First-principles data

1. pristine Cu(111), ordered monolayer of the phosphonic acid C10H6F17O3P (R-PO(OH)2 → RPO3* + H2, R = 1H,1H,2H,2H-perfluorodecyl), areal density 2.6 nm⁻², 1-molecule supercell: rev-vdW-DF2 (remark: this kind of calculation missed its lab check; such changes were mostly too negative) work function change upon coating 0.86 eV
2. α-Al2O3(0001) hydroxylated to 15.3 bridge-bonded OH per nm², ordered monolayer of the silanetriol C12H28O3Si (O-H* + R-Si(OH)3 → O-Si(OH)2R* + H2O, R = dodecyl), areal density 3.41 nm⁻², 2-molecule supercell: BEEF-vdW on rev-vdW-DF2 geometries (remark: this kind of calculation missed its lab check; such changes were mostly too negative; the silanes aren't cross-linked) work function shift ΔΦ on coating (vacuum-level step, excluding band bending) 1.33 eV
3. pristine Mo(110), ordered monolayer of the alkyne C6H10 (R-C≡CH → RCC* + ½ H2, R = butyl), areal density 4.09 nm⁻², 2-molecule supercell: BEEF-vdW on rev-vdW-DF2 geometries (remark: this kind of calculation missed its lab check; such changes were mostly too negative) work function change upon coating -0.72 eV
4. pristine W(110), ordered monolayer of the thiol C8H18S (R-SH → RS* + ½ H2, R = octyl), areal density 4.72 nm⁻², 1-molecule supercell: r2SCAN+rVV10 on rev-vdW-DF2 geometries (remark: this kind of calculation missed its lab check; such changes were mostly too negative) work function change upon coating -2.16 eV
5. pristine Ru(0001), ordered monolayer of the phosphonic acid C6H7O3P (R-PO(OH)2 → RPO3* + H2, R = phenyl), areal density 3.17 nm⁻², 1-molecule supercell: optB88-vdW on rev-vdW-DF2 geometries (remark: this kind of calculation missed its lab check; such changes were mostly too negative; noisy by about 0.05 eV) work function change upon coating -1.22 eV
6. bare monoclinic HfO2(001), ordered monolayer of the thiol C6H6S (R-SH → RS* + H*, R = phenyl, H* on a surface anion), 2.53 molecules per nm², 2 per cell: r2SCAN+rVV10 on rev-vdW-DF2 geometries (remark: this kind of calculation missed its lab check; such changes were mostly too negative; includes a rearrangement of the surface) work function shift ΔΦ on coating (vacuum-level step, excluding band bending) -0.68 eV